DFT results

Experimentally, Ta (Im-3m) has a mean surface energy of 2.5 J/m² (solid at melting point).
Task: estimate the DFT (PBEsol) result for the (110) face of α-elemental tantalum (slab thickness = 13.9 Å).
Answer: γ_surf 2.60 J/m²